Calculated properties

r2SCAN + SOC run on CdAl4Sb4S (R3m), holes (remark: The undoped crystal's own electrons and holes change the coefficient by 10 μV/K or more up to 10¹⁸ per cm³ at 900 K, and the second set's often at heavier doping and lower temperature too. Those values hang on the gap, and on giving electrons and holes the same relaxation time. r2SCAN usually makes a gap too narrow. HSE06 gives these bands a gap of 1.14 eV) finished: thermopower at 300 K for a doping level of 1e+18 cm⁻³ = 365 μV K⁻¹, thermopower at 300 K for a doping level of 1e+19 cm⁻³ = 174 μV K⁻¹, thermopower at 300 K for a doping level of 1e+20 cm⁻³ = 42 μV K⁻¹
HSE06 + SOC run on triclinic silver ditungstate (Ag2W2O7) (No. 2), electrons finished: thermopower at 300 K for a doping level of 1e+18 cm⁻³ = -638 μV K⁻¹, thermopower at 300 K for a doping level of 1e+19 cm⁻³ = -439 μV K⁻¹, thermopower at 300 K for a doping level of 1e+20 cm⁻³ = -243 μV K⁻¹, thermopower at 300 K for a doping level of 1e+21 cm⁻³ = -66 μV K⁻¹